Simulation summary

Q: What does r2SCAN give for BaNb2O6 (space group P-31m) (remark: has imaginary modes; without LO-TO splitting)?
A: The top optical phonon is 751 cm-1.

Q: What does r2SCAN give for CaBi6V4O20 (space group P-1) (remark: has imaginary modes; without LO-TO splitting)?
A: The top optical phonon is 868 cm-1.

Task: estimate the r2SCAN result for KZnPO4 (space group Pna21) (remark: has imaginary modes; without LO-TO splitting).
Answer: top optical phonon 1145 cm-1

Task: estimate the r²SCAN+rVV10 result for Ba2ScGaS5 (space group Cmc21) (remark: without LO-TO splitting).
Answer: top optical phonon 394 cm-1

Task: estimate the r²SCAN+rVV10 result for α-TiNBr (space group Pmmn) (remark: without LO-TO splitting).
Answer: top optical phonon 660 cm-1

Q: What does r2SCAN give for RbOH·H2O (space group Cmc21) (remark: without LO-TO splitting)?
A: The top optical phonon is 3704 cm-1.

Q: What does r2SCAN give for AlCrRhO6 (space group P42nm) (remark: without LO-TO splitting)?
A: The top optical phonon is 753 cm-1.

Q: What does r2SCAN give for AgIr(SO4)2 (space group C2/m) (remark: has imaginary modes; without LO-TO splitting)?
A: The top optical phonon is 1283 cm-1.

Q: What does r²SCAN+U give for K2Mn3V2O8(CO3) (space group P63/m) (remark: without LO-TO splitting)?
A: The top optical phonon is 1434 cm-1.

Task: estimate the r²SCAN+rVV10 result for Cs2PSe5 (space group P-1) (remark: without LO-TO splitting).
Answer: top optical phonon 470 cm-1

Task: estimate the r²SCAN+rVV10 result for TmAgTe2 (space group P-421m) (remark: without LO-TO splitting).
Answer: top optical phonon 154 cm-1

Q: What does r2SCAN give for VCo3 (space group Pm-3m) (remark: without LO-TO splitting)?
A: The top optical phonon is 255 cm-1.

Q: What does r²SCAN+U give for BaMnF4 (space group Cmc21) (remark: without LO-TO splitting)?
A: The top optical phonon is 447 cm-1.

Q: What does r²SCAN+U give for MnInF3 (space group Ama2) (remark: has imaginary modes; without LO-TO splitting)?
A: The top optical phonon is 454 cm-1.

Task: estimate the r²SCAN+rVV10 result for Ag2HgGeTe3S (space group Cm) (remark: without LO-TO splitting).
Answer: top optical phonon 360 cm-1

Q: What does r²SCAN+rVV10 give for Tl5Se2I (space group I4/mcm) (remark: without LO-TO splitting)?
A: The top optical phonon is 126 cm-1.